Calculated properties

Crystal  Space group  Functional  Formation energy [eV/atom]
Ti5Li3Na5O14  P1, No. 1  r²SCAN  -2.80
YCa2Ba  P4/mmm, No. 123  r²SCAN  0.12
Ni4PrB  P6/mmm, No. 191  r²SCAN  -0.37
Cu11La3  Immm, No. 71  r²SCAN  -0.13